Ta3Mo2Ni2C3 in I4/mmm, no. 139 | r2SCAN | magnetic moment 0.00 μB per atom